Computed values

According to PBEsol, Ga5As4Sb (space group Imm2) has a bulk modulus of 64 GPa. According to LDA, Cs3Li3As2 (space group R-3m, No. 166) has a bulk modulus of 18 GPa. At the PET-OMat-S (machine-learned potential) level, NiHfN2 (space group I4_1/amd, No. 141) (remark: not the ground state) shows a bulk modulus of 162 GPa. At the PET-OMAD-S (machine-learned potential) level, Ge3P2As (space group C2/m, No. 12) shows a bulk modulus of 43 GPa.